DFT results

r2SCAN+rVV10 gives the band of the umbrella of SiH3 bonded to Si (one mode per cell) at the reacting site before the step Si2H5* → SiH* + SiH4(g) (at two bonded surface atoms (Si-Si2H5 and Si-H)) on otherwise H-terminated Si(110) (in-plane cell area of 1.3 nm²) (remark: not checked against measurements; this method's intensities are noisy on Si and Ge, and weak ones by twofold or more) an out-of-plane IR intensity per cell of 60 km/mol.
rev-vdW-DF2 gives the band of the antisymmetric deformation of CH3 bonded to N (mixed with the antisymmetric deformation of CH3 bonded to C; scissor of CH2 bonded to C and N; 6 modes per cell) at the reacting site after the step O-H* + Hf(NEtMe)4 → O-Hf(NEtMe)3* + HNEtMe on amorphous SiO2 surface model (OH coverage = 4.1 nm⁻²) (in-plane cell area of 1.5 nm²) (remark: not checked against measurements; one small patch, and a learned potential made the glass; the product may have lower forms) an out-of-plane IR intensity per cell of 7.8 km/mol.
r2SCAN+rVV10 gives the band of the rock of NH2 bonded to Si (the lower in wavenumber of 2 such; 2 modes per cell) at the reacting site after the step N-H* + SiMe3(NMe2) → N-SiMe2(NMe2)* + CH4 on β-Si3N4(0001) with 6.0 NH2 and 6.0 NH per nm² (1.5 nm² cell) (remark: not checked against measurements; the product may have lower forms; less sure, as it couples to atoms that were held) an out-of-plane IR intensity per cell of 3.6 km/mol.